DFT results

AlBAsSb [Pmm2, No. 25], +3% [001] uniaxial strain / DFT (r2SCAN) / longest center-to-vertex distance in the B coordination polyhedron: 2.321 Å / avg. transverse strain εT: -0.794 %
Zr2VB4 [Immm, No. 71], (001) biaxial strain, ε = -2.4% / DFT (r2SCAN) / longest center-to-vertex distance in the B coordination polyhedron: 1.737 Å / εzz (z normal to the (001) plane): 2.425 %